DFT results

With transition-state theory on r2SCAN+rVV10, we obtain for the reaction O-AlMeCl* + N2H4 → O-AlCl(NHNH2)* + CH4 (co-reactant's ligand exchange; following O-H* + AlMe2Cl → O-AlMeCl* + CH4; the grafted Al is bonded to one O and one OH of the surface) on α-cristobalite SiO2(101) with 4.9 single silanols per nm² (1.63 nm² cell) (remark: this method missed its lab check on barriers; a lower path may exist) a base-10 logarithm of the forward reaction rate (s⁻¹ per vacant site) for the gaseous reactant at 1 Torr and 300 °C of 1.0, a base-10 logarithm of the forward reaction rate (s⁻¹ per vacant site) for the gaseous reactant at 1 Torr and 400 °C of 1.1, a log10 of the rate constant (s⁻¹) for reaction from the adsorbed state at 100 °C of -4.6, a log10 of the rate constant (s⁻¹) for reaction from the adsorbed state at 200 °C of -1.2, a log10 of the rate constant (s⁻¹) for reaction from the adsorbed state at 300 °C of 1.1 and a log10 of the rate constant (s⁻¹) for reaction from the adsorbed state at 400 °C of 2.6.

With transition-state theory on HSE06-D3(BJ)//r2SCAN+rVV10, we obtain for the reaction S-H* + WF6 → S-WF5* + HF (first ligand exchange) on Ge(100)-2×1 covered by SH and H (one each per dimer), same-side SH arrangement along the dimer row (1.28 nm² cell) (remark: r2SCAN+rVV10 missed its lab check on barriers) a log₁₀ of the rate of crossing the barrier from the gas, per free site, in s⁻¹, at p = 1 Torr and T = 100 °C of -8.7, a log₁₀ of the rate of crossing the barrier from the gas, per free site, in s⁻¹, at p = 1 Torr and T = 200 °C of -6.9, a log₁₀ of the rate of crossing the barrier from the gas, per free site, in s⁻¹, at p = 1 Torr and T = 300 °C of -5.7, a log₁₀ of the rate of crossing the barrier from the gas, per free site, in s⁻¹, at p = 1 Torr and T = 400 °C of -4.8, a log10 of the rate constant in s⁻¹ from the adsorbed state at 100 °C of -2.6 and a log10 of the rate constant in s⁻¹ from the adsorbed state at 200 °C of 0.2.

Calculations on the etch step (*Si)(*SiH)2SiH + NF2(g) → (*Si)(*SiH)2Si• + NHF2(g) (NF2• taking H) on (110)-oriented silicon in which every top surface atom carries one H atom (1.25 nm² cell) with transition-state theory on RPBE//r2SCAN+rVV10 (remark: r2SCAN+rVV10 missed its lab check on barriers; semilocal DFT tends to lower or remove radicals' barriers) yield a base-10 logarithm of the reaction rate in s⁻¹ per unoccupied site, starting from the gaseous reactant at 1 Torr and 25 °C of -5.7, a base-10 logarithm of the reaction rate in s⁻¹ per unoccupied site, starting from the gaseous reactant at 1 Torr and 250 °C of -2.1 and a base-10 logarithm of the reaction rate in s⁻¹ per unoccupied site, starting from the gaseous reactant at 1 Torr and 600 °C of 0.0.